Calculations on a Mg substitutional on Zn neighboring the Ga vacancy in InGaZnO4 [#10] (ordered rows of gallium and zinc, defect charge -3) with r2SCAN yield a Bader atomic charge at a single O site (distance to defect centre: 1.4 Å) of -1.33 e, a Bader atomic charge at a single O site (distance to defect centre: 1.8 Å) of -1.37 e, a Bader atomic charge at a single Zn site (distance to defect centre: 2.7 Å) of 1.34 e, a partial charge q from Bader analysis of one O atom 2.8 Å away from the defect center, the lower in signed value of 2 types there of -1.38 e, an O QTAIM charge (single atom, 2.8 Å from the defect centre, higher-valued of 2 site types there) of -1.26 e and an avg. Bader charge (2 Ga sites, 2.8 Å from defect center) of 1.91 e.